DFT results

When GaPt2Zr2 (space group No. 15) is calculated with HSE06 (remark: doubtful: it includes the strain energy of another functional's geometry), the enthalpy of formation is -1.1 eV/atom.
When the μ-Ni7Nb6 (10-11) surface (t_film = 12.4 Å) is calculated with HISS (remark: doubtful: it includes the strain energy of another functional's geometry), the surface energy per unit area is 2.7 J m-2.